Calculated properties

Within r2SCAN, Mn₄CoVO₈ (P-1, triclinic) is found to have a magnetization M of 0.57 μ_B/atom.